r²SCAN run on Ga3 Ge1 V12 (Pmmm) finished: V 3d electron count per atom (filled states) = 4.0, DOS-weighted average of E − EF over occupied V 3d states = -1.48 eV, Ga 4s electron count per atom (filled states) = 1.2, DOS-weighted average of E − EF over occupied Ga 4s states = -7.32 eV, Ga 4p electron count per atom (filled states) = 2.7, DOS-weighted average of E − EF over occupied Ga 4p states = -2.86 eV
r²SCAN+rVV10 run on K1 Np1 S3 Zn1 (Cmcm) finished: K 3p electron count per atom (filled states) = 6.0, centroid of the occupied K 3p PDOS (E_VBM = 0) = -14.85 eV, Zn 3d electron count per atom (filled states) = 10, centroid of the occupied Zn 3d PDOS (E_VBM = 0) = -8.19 eV, Np 6d electron count per atom (filled states) = 2.0, Np 5f electron count per atom (filled states) = 4.2
r²SCAN run on Ba5 Ga2 In1 (I4/mcm) finished: Ba 5p electron count per atom (filled states) = 6.0, DOS-weighted average of E − EF over occupied Ba 5p states = -14.33 eV, In 5s electron count per atom (filled states) = 1.7, DOS-weighted average of E − EF over occupied In 5s states = -4.86 eV, In 5p electron count per atom (filled states) = 3.4, DOS-weighted average of E − EF over occupied In 5p states = -0.72 eV
r²SCAN run on Au4 Sn4 Ti3 (I-42m) finished: Ti 3d electron count per atom (filled states) = 2.8, centroid of the occupied Ti 3d PDOS (E_VBM = 0) = -1.73 eV, Au 5d electron count per atom (filled states) = 9.5, centroid of the occupied Au 5d PDOS (E_VBM = 0) = -5.60 eV, Sn 5s electron count per atom (filled states) = 1.5, centroid of the occupied Sn 5s PDOS (E_VBM = 0) = -7.51 eV
r²SCAN run on Y5 Zn6 Zr1 (Cmmm) finished: Y 4d electron count per atom (filled states) = 2.5, DOS-weighted average of E − EF over occupied Y 4d states = -1.75 eV, Zr 4d electron count per atom (filled states) = 3.4, DOS-weighted average of E − EF over occupied Zr 4d states = -1.45 eV, Zn 3d electron count per atom (filled states) = 9.9, DOS-weighted average of E − EF over occupied Zn 3d states = -7.19 eV
r²SCAN run on Nb3WMo (C2/m) finished: Nb 4d electron count per atom (filled states) = 4.2, DOS-weighted average of E − EF over occupied Nb 4d states = -1.93 eV, W 5d electron count per atom (filled states) = 4.9, DOS-weighted average of E − EF over occupied W 5d states = -2.11 eV, Mo 4d electron count per atom (filled states) = 5.3, DOS-weighted average of E − EF over occupied Mo 4d states = -2.07 eV
r²SCAN run on Pd6Sn2Ge (P-62m) finished: Ge 4s electron count per atom (filled states) = 1.4, DOS-weighted average of E − EF over occupied Ge 4s states = -9.47 eV, Ge 4p electron count per atom (filled states) = 2.7, DOS-weighted average of E − EF over occupied Ge 4p states = -4.38 eV
r²SCAN+rVV10 run on Bi1 Ca3 P1 (P4/mbm) finished: Bi 6s electron count per atom (filled states) = 1.8, centroid of the occupied Bi 6s PDOS (E_VBM = 0) = -9.97 eV, Bi 6p electron count per atom (filled states) = 4.9, centroid of the occupied Bi 6p PDOS (E_VBM = 0) = -1.37 eV, P 3p electron count per atom (filled states) = 5.0, centroid of the occupied P 3p PDOS (E_VBM = 0) = -2.07 eV
r²SCAN run on Au2 Ga1 Ge1 La1 (P4/nmm) finished: Ge 4p electron count per atom (filled states) = 3.0, DOS-weighted average of E − EF over occupied Ge 4p states = -3.35 eV
r²SCAN+rVV10 run on C10H9F2N3O (P-1) finished: N 2p electron count per atom (filled states) = 3.2, centroid of the occupied N 2p PDOS (E_VBM = 0) = -5.46 eV, F 2p electron count per atom (filled states) = 5.2, centroid of the occupied F 2p PDOS (E_VBM = 0) = -6.23 eV
r²SCAN+rVV10 run on Br6 Cs1 Cu1 Tc1 (P312) finished: Cs 5p electron count per atom (filled states) = 6.0, centroid of the occupied Cs 5p PDOS (E_VBM = 0) = -8.53 eV, Cu 3d electron count per atom (filled states) = 9.8, centroid of the occupied Cu 3d PDOS (E_VBM = 0) = -0.90 eV, Tc 4d electron count per atom (filled states) = 5.4, centroid of the occupied Tc 4d PDOS (E_VBM = 0) = -3.74 eV
r²SCAN run on Ba5 Cl1 O12 V3 (P63/m) finished: Cl 3p electron count per atom (filled states) = 5.8, centroid of the occupied Cl 3p PDOS (E_VBM = 0) = -1.50 eV
r²SCAN run on Al1 C2 Ga1 Hf4 (P-6m2) finished: Al 3p electron count per atom (filled states) = 2.3, DOS-weighted average of E − EF over occupied Al 3p states = -2.24 eV, C 2p electron count per atom (filled states) = 3.3, DOS-weighted average of E − EF over occupied C 2p states = -3.48 eV
r²SCAN run on Ag1 Mg1 Sc1 Zr1 (P4mm) finished: Sc 3d electron count per atom (filled states) = 1.9, DOS-weighted average of E − EF over occupied Sc 3d states = -0.89 eV, Zr 4d electron count per atom (filled states) = 3.4, DOS-weighted average of E − EF over occupied Zr 4d states = -0.90 eV, Ag 4d electron count per atom (filled states) = 9.8, DOS-weighted average of E − EF over occupied Ag 4d states = -5.09 eV
r²SCAN+rVV10 run on Cu1 Se4 Tl1 Y2 (Cmcm) finished: Tl 6s electron count per atom (filled states) = 1.9, centroid of the occupied Tl 6s PDOS (E_VBM = 0) = -4.64 eV, Tl 6p electron count per atom (filled states) = 0.9, Y 4d electron count per atom (filled states) = 1.8, Cu 3d electron count per atom (filled states) = 9.7, centroid of the occupied Cu 3d PDOS (E_VBM = 0) = -2.05 eV
r²SCAN run on Cu1 Ru1 Sc1 Zn1 (Pmmm) finished: Sc 3d electron count per atom (filled states) = 2.0, DOS-weighted average of E − EF over occupied Sc 3d states = -2.56 eV, Ru 4d electron count per atom (filled states) = 7.8, DOS-weighted average of E − EF over occupied Ru 4d states = -2.13 eV, Cu 3d electron count per atom (filled states) = 9.7, DOS-weighted average of E − EF over occupied Cu 3d states = -3.50 eV
r²SCAN+U run on Ca8 Fe5 O24 W3 (P-1) finished: Fe 3d electron count per atom (filled states) = 5.7, DOS-weighted average of E − EF over occupied Fe 3d states = -6.67 eV, W 5d electron count per atom (filled states) = 3.0, DOS-weighted average of E − EF over occupied W 5d states = -6.67 eV, O 2p electron count per atom (filled states) = 5.1, DOS-weighted average of E − EF over occupied O 2p states = -4.47 eV
r²SCAN run on Ag1 Cu2 La1 (Cmcm) finished: Ag 4d electron count per atom (filled states) = 9.8, DOS-weighted average of E − EF over occupied Ag 4d states = -5.14 eV
r²SCAN run on Al1 Ga3 O6 (P-1) finished: O 2p electron count per atom (filled states) = 5.0, centroid of the occupied O 2p PDOS (E_VBM = 0) = -2.57 eV
r²SCAN run on Au2 Ga2 Sn1 Sr1 (P-3m1) finished: Sn 5s electron count per atom (filled states) = 1.5, DOS-weighted average of E − EF over occupied Sn 5s states = -6.85 eV, Sn 5p electron count per atom (filled states) = 2.6, DOS-weighted average of E − EF over occupied Sn 5p states = -3.60 eV
r²SCAN+rVV10 run on Au1 I1 Te1 (P21/c) finished: I 5p electron count per atom (filled states) = 5.4, centroid of the occupied I 5p PDOS (E_VBM = 0) = -1.71 eV
r²SCAN+rVV10 run on C19H12ClF3O3 (P-1) finished: Cl 3p electron count per atom (filled states) = 5.1, centroid of the occupied Cl 3p PDOS (E_VBM = 0) = -3.30 eV, F 2p electron count per atom (filled states) = 5.1, centroid of the occupied F 2p PDOS (E_VBM = 0) = -6.49 eV
r²SCAN+rVV10 run on Na1 Sb1 Sn3 Te5 (R3m) finished: Te 5s electron count per atom (filled states) = 1.8, centroid of the occupied Te 5s PDOS (E_VBM = 0) = -11.52 eV, Te 5p electron count per atom (filled states) = 4.4, centroid of the occupied Te 5p PDOS (E_VBM = 0) = -2.93 eV
r²SCAN run on CsPdCr2O8 (P-3) finished: O 2p electron count per atom (filled states) = 4.7, centroid of the occupied O 2p PDOS (E_VBM = 0) = -3.38 eV
r²SCAN run on Au2 In3 Y3 (P-62m) finished: In 5p electron count per atom (filled states) = 2.3, DOS-weighted average of E − EF over occupied In 5p states = -2.45 eV
r²SCAN+rVV10 run on Al1 Ga1 Hg1 Te4 (I-4) finished: Te 5s electron count per atom (filled states) = 1.7, centroid of the occupied Te 5s PDOS (E_VBM = 0) = -10.84 eV, Te 5p electron count per atom (filled states) = 4.4, centroid of the occupied Te 5p PDOS (E_VBM = 0) = -2.23 eV
r²SCAN+U run on Ca2 Co1 O6 Rh1 (P-1) finished: Co 3d electron count per atom (filled states) = 6.8, DOS-weighted average of E − EF over occupied Co 3d states = -5.17 eV, Rh 4d electron count per atom (filled states) = 6.7, DOS-weighted average of E − EF over occupied Rh 4d states = -4.45 eV, O 2p electron count per atom (filled states) = 5.1, DOS-weighted average of E − EF over occupied O 2p states = -3.14 eV
r²SCAN run on Ge4 Rh6 Y1 (P-6m2) finished: Y 4d electron count per atom (filled states) = 2.0, DOS-weighted average of E − EF over occupied Y 4d states = -2.90 eV, Rh 4d electron count per atom (filled states) = 8.4, DOS-weighted average of E − EF over occupied Rh 4d states = -2.69 eV, Ge 4s electron count per atom (filled states) = 1.3, DOS-weighted average of E − EF over occupied Ge 4s states = -9.51 eV
r²SCAN run on Ba2MgPd3Sn4 (P-4m2) finished: Sn 5p electron count per atom (filled states) = 3.2, DOS-weighted average of E − EF over occupied Sn 5p states = -2.23 eV
r²SCAN+U run on F11 Na1 Ti1 Zr2 (C2/m) finished: Zr 4d electron count per atom (filled states) = 1.5, centroid of the occupied Zr 4d PDOS (E_VBM = 0) = -8.46 eV, Ti 3d electron count per atom (filled states) = 2.4, centroid of the occupied Ti 3d PDOS (E_VBM = 0) = -1.32 eV, F 2p electron count per atom (filled states) = 5.6, centroid of the occupied F 2p PDOS (E_VBM = 0) = -7.34 eV
r²SCAN+U+rVV10 run on Cl1 Cs1 I2 Mn1 (P4/mmm) finished: Cs 5p electron count per atom (filled states) = 6.0, centroid of the occupied Cs 5p PDOS (E_VBM = 0) = -7.07 eV, Mn 3d electron count per atom (filled states) = 5.2, centroid of the occupied Mn 3d PDOS (E_VBM = 0) = -3.58 eV, I 5p electron count per atom (filled states) = 5.6, centroid of the occupied I 5p PDOS (E_VBM = 0) = -1.21 eV
r²SCAN+rVV10 run on C8H7N5O2 (P-1) finished: N 2p electron count per atom (filled states) = 2.8, centroid of the occupied N 2p PDOS (E_VBM = 0) = -4.48 eV